DFT results

| formula | symmetry | case | theory | remark | result |
|---|---|---|---|---|---|
| tetragonal aluminum nitride | P42/mnm | N antisite on the Al site | r²SCAN with HSE06 band edges | - | transition level above valence band (+2/+1) 1.03 eV; transition level below conduction band (+2/+1) 4.17 eV; transition level above valence band (+1/0) 2.33 eV; transition level below conduction band (+1/0) 2.87 eV; transition level above valence band (0/-1) 2.54 eV; transition level below conduction band (0/-1) 2.67 eV |
| Ca2Fe7O11 | C2/m | (110) surface, ending in O (out of FeO2) over Fe and, on the other side, ending in O over FeO (out of FeO2) and O | r2SCAN | - | mean surface energy 1.21 J/m²; mean tensile surface stress averaged over directions 1.2 N/m |
| tetragonal lanthanum oxytelluride | I4/mmm | (103) facet, O-terminated, with La2Te beneath | r2SCAN | - | outer atoms move out from slab middle (O) -0.10 Å |
| tetragonal tungsten oxide tetrafluoride | I4 | F vacancy | r²SCAN+rVV10 with HSE06 band edges | - | zero phonon line (hole capture at charge 0) 4.55 eV; relaxation energy (hole capture at charge 0) 1.25 eV; mean phonon energy (hole capture at charge 0) 68 meV; lower bound on the Huang Rhys factor (hole capture at charge 0) 18.3; classical barrier to nonradiative capture (hole capture at charge 0) 2.18 eV; emission peak if radiative (hole capture at charge 0) 3.30 eV |
| orthorhombic LaYO3 | Pnma | (010) surface, ending in half a plane of LaO over O | r2SCAN | - | empty surface states below conduction bottom 1.76 eV; tensile surface stress averaged over directions 0.6 N/m |
| monoclinic ZrGe2O6 | C2/c | Ge antisite on the Zr site | r²SCAN with HSE06 band edges | - | transition level above valence band (+1/0) 1.12 eV; transition level below conduction band (+1/0) 4.93 eV; transition level above valence band (0/-2) 4.91 eV; transition level below conduction band (0/-2) 1.14 eV |
| cubic La4MgCo | F-43m | (100) facet, terminated by half a plane of Mg, with La beneath and, on the other side, terminated by half a plane of Mg, with 2 Co beneath | r2SCAN | - | mean surface energy 0.84 J/m²; mean tensile surface stress averaged over directions 0.2 N/m |
| hexagonal Co2Al5 | P63/mmc | tellurium dissolved at low concentration | r2SCAN | it replaces Al | heat of solution at saturation 3.01 eV; change of volume 9.6 Å³ per solute atom |